LDA gives Ti3Mo2Zr3C8 (space group P3m1, no. 156) (remark: doubtful: it includes the strain energy of another functional's geometry) a ΔEf of 0.02 eV atom⁻¹.
HSE06 predicts that Fe2Co3Pd (space group P4mm, no. 99) (remark: doubtful: the cell isn't fully relaxed) has a ΔEf of -0.25 eV atom⁻¹.